transition-state theory on r2SCAN+rVV10 predicts that the reaction Hf(OtBu)4 → C16H35HfO4* + H* (by C-H scission; Hf(OtBu)4 = tetrakis(tert-butoxo)hafnium) at a full inhibitor layer of bis(dimethylamino)dimethylsilane (bound by SiMe2(NMe2)2 → SiC4H12N* + C2H6N*; 1.3 per nm²), less one molecule per cell, on bare W(110) slab (supercell area 1.48 nm², p_gas = 10 Pa) (remark: not checked against measurements; with estimated vibrations) has a log10 k_r (reverse reaction, k_r in s⁻¹) at 250 °C of 1.1 and a base-10 logarithm of the reactive sticking coefficient, 250 °C of -3.8.

transition-state theory on rev-vdW-DF2//r2SCAN+rVV10 gives the reaction Hf(NMe2)4 → C8H23HfN4* + H* (by C-H scission; Hf(NMe2)4 = tetrakis(dimethylamido)hafnium) at a full inhibitor layer of hexamethyldisilazane (bound by SiMe3(NHSiMe3) → Si2C6H18N* + ½ H2; 1.9 per nm²), less one molecule per cell, on bare Ru(0001) (1.57 nm² cell, gas at 10 Pa) (remark: not checked against measurements; other bonds change too; with estimated vibrations) a log10 k_r (reverse reaction, k_r in s⁻¹) at 250 °C of 4.9 and a base-10 logarithm of the reactive sticking coefficient, 250 °C of 0.0.